[scalar-relativistic r²SCAN] isolated neutral Te–Ir atom pair, lowest electronic state found: HOMO energy at 0.9 Å = -4.86 eV, HOMO energy at 1 Å = -5.19 eV, HOMO energy at 1.1 Å = -4.98 eV, HOMO energy at 1.2 Å = -4.63 eV, HOMO energy at 1.3 Å = -5.11 eV, HOMO energy at 1.4 Å = -4.57 eV
[rev-vdW-DF2 on r²SCAN+rVV10 geometries] amorphous SiC:H with a hydrogen content of 42 at.% (simulation cell Si₄₀C₄₄H₆₀), one Xe atom, at one cell's bottleneck, centred 1.59 Å from the nearest atom of the undisturbed glass, closest contact Xe to H 2.15 Å (remark: not checked against measurements; the glass is a bond-switching model): ETS − E_gas for permeation (TS: highest point of the easiest path through the glass, gas: free-gas reference state) = 2.97 eV, energy barrier for diffusion along the easiest path through the glass (highest point minus lowest-energy site) = 2.32 eV